PBEsol gives InGaAl₅P₇ in No. 160 (-1% biaxial strain in the (0001) plane) a hole mass (harmonic mean over directions) of 0.378 m_e, an energy relative to the unstrained cell of 2.388 meV/atom and a mean in-plane stress, positive in tension of -1.838 GPa.
MS-B86bl predicts that Ruddlesden–Popper Sr₃V₂O₇ has a density of states within about 0.4 eV of the Fermi level of 0.323 states/eV per atom, a spin polarisation near the Fermi level of 91.50 % and a largest spin moment on one atom of 1.013 μB.